Simulation summary

We ran HSE12 on AgIn5 (I4/mcm, No. 140) (at 2 gigapascals) and found that its D(E) averaged from about 0.4 eV below to about 0.4 eV above EF is 0.291 states/eV per atom. When niobium disulfide (P6_3/mmc, No. 194) (input structure in space group P63/mmc) is calculated with r2SCAN+D3(BJ), the D(E) averaged from about 0.4 eV below to about 0.4 eV above EF is 0.575 states/eV per atom, the polycrystalline shear modulus in the Voigt-Reuss-Hill approximation is 35.65 GPa, the Hill Young's modulus EH is 87.05 GPa, the elastic tensor component C11 is 182.7 GPa, the elastic tensor component C12 is 53.60 GPa and the elastic tensor component C13 is 10.11 GPa. When Pb3Cu2Zn2P4 (P-3m1, No. 164) is calculated with HSE06, the D(E) averaged from about 0.4 eV below to about 0.4 eV above EF is 0.137 states/eV per atom. We ran optB88-vdW on La8Pd2Se2S3O (C2/m) and found that its D(E) averaged from about 0.4 eV below to about 0.4 eV above EF is 0.646 states/eV per atom. We ran r2SCAN on MoReS2Te2 (Cm, No. 8) and found that its D(E) averaged from about 0.4 eV below to about 0.4 eV above EF is 0.234 states/eV per atom. When HfScCu2Si2 (P2_1/m, No. 11) is calculated with vdW-DF-C09, the D(E) averaged from about 0.4 eV below to about 0.4 eV above EF is 0.444 states/eV per atom. When RuCoPbO6 (P-31c, No. 163) is calculated with r2SCAN-L, the D(E) averaged from about 0.4 eV below to about 0.4 eV above EF is 0.459 states/eV per atom, the spin polarization around the Fermi energy is 39.19 % and the maximum atom-resolved spin moment is 0.956 μB. We ran optB88-vdW on NbW3SSe7 (P3m1, No. 156) and found that its D(E) averaged from about 0.4 eV below to about 0.4 eV above EF is 0.232 states/eV per atom. When VPd4Au3 (Fmmm, No. 69) ((001) in-plane biaxial strain of -3%, no out-of-plane cell relaxation) is calculated with r2SCAN (remark: doubtful: the cells may be in different spin or electronic states, so their differences needn't come from the stated change), the D(E) averaged from about 0.4 eV below to about 0.4 eV above EF is 0.684 states/eV per atom, the maximum atom-resolved spin moment is 1.838 μB, the strain energy is 32.85 meV atom⁻¹ and the mean in-plane stress (negative in compression) is -12.62 GPa. When MnCo2Ni9 (P4/mmm, No. 123) is calculated with HSE06, the D(E) averaged from about 0.4 eV below to about 0.4 eV above EF is 0.289 states/eV per atom, the spin polarization around the Fermi energy is -34.35 % and the maximum atom-resolved spin moment is 3.936 μB. We ran OFR2 on Ga3NSb2 (P3m1, No. 156) and found that its D(E) averaged from about 0.4 eV below to about 0.4 eV above EF is 0.206 states/eV per atom. When Nb6Fe7 (R-3m, No. 166) (at 8 gigapascals) is calculated with r2SCAN, the D(E) averaged from about 0.4 eV below to about 0.4 eV above EF is 0.912 states/eV per atom, the spin polarization around the Fermi energy is 2.79 % and the maximum atom-resolved spin moment is 2.199 μB.